{"compound": "intermediate minimum on the reaction profile for Ga–As scission by OH⁻ in the water-solvated GaAs model cluster Ga(OH)2(H2O)-AsH2", "system": "4 further explicit waters, etchant at 1 mol/L, hydrolysis; at this point: with the bond broken and no new group other than water on the metal", "method": "ωB97M-V/SMD//B3LYP-D4", "WBI of the Ga–As bond to the leaving group": 0.03, "IAO net charge q(Ga) of the central atom [e]": 1.37, "leaving As atom charge (IAO) [e]": -0.64}
{"compound": "wurtzite GaN with 33.3% Sc on the cation sublattice", "system": "(0001) film, -1% biaxial strain, one Ga32Sc16N48 SQS, lowest-barrier unconstrained switching path found, 48 f.u.", "method": "HSE06 on r²SCAN+rVV10 geometries", "remark": "not checked against measurements", "ΔEsw (switching barrier) [meV per formula unit]": 82.2}
{"compound": "gaseous GeMe(OH)3", "system": "name: trihydroxy(methyl)germane", "method": "ωB97M-V//ωB97X-D3(BJ)", "energy change on structural relaxation of the cation after vertical ionization [eV]": -0.76}
{"compound": "tantalum hemicarbide (Ta2C)", "space_group": "#164", "system": "silver atom occupying a carbon lattice site (Ag_C), element-rich limits at μi = μi(pure element) or where a vacancy formation energy reaches zero, other compounds neglected", "method": "RPBE on r²SCAN geometries", "remark": "not checked against measurements", "dissolution energy of Ag from bulk Ag (Ta-rich) [eV]": 6.84, "dissolution energy of Ag from bulk Ag (C-rich) [eV]": 8.82}
{"compound": "amorphous SiO2 film surface with an areal OH density of 4.1/nm²", "system": "reaction O-H* + Mo(cht)(CO)3 → O-Mo(CO)3(cht·H)* (Mo(cht)(CO)3 = tricarbonyl(cycloheptatriene)molybdenum), lateral cell area: 1.45 nm²", "method": "rev-vdW-DF2//r²SCAN+rVV10", "remark": "r2SCAN+rVV10 missed its lab check on barriers; a lower path may exist; one patch of a glass that a learned potential made; the slab has a lower form", "energy barrier with respect to the adsorbed state [eV]": 1.09, "transition-state energy relative to the separated reactants [eV]": 0.05}
{"compound": "gas-phase reaction AuMe3(py) → AuMe3 + pyridine", "system": "py: pyridine", "method": "ωB97M-V//PBE0-D3(BJ)", "remark": "this method missed its lab check", "bond dissociation enthalpy (BDE) at 298 K [kJ/mol]": 123.4, "ΔG (298 K, 1 bar) [kJ/mol]": 69, "ΔG (500 K, 1 bar) [kJ/mol]": 31, "ΔG (700 K, 1 bar) [kJ/mol]": -6}
{"compound": "amorphous In-Zn mixed oxide with a molar In-to-Zn ratio of 1:1", "system": "In atom (bonded to 6 O at 2.15 to 2.28 Å), sample 1, generated by quenching, no defect introduced", "method": "r²SCAN with semicore states", "remark": "such values missed their lab check, which had only other elements; a learned potential made the glass", "¹¹⁵In C_Q [MHz]": 108}
{"compound": "the gas-phase dissociative electron attachment e⁻ + MoHF2 → MoHF⁻ + F", "method": "PBE0-D3(BJ)//ωB97X-D3(BJ)", "remark": "not checked against measurements", "Eth (thermochemical, 0 K) [eV]": 3.97}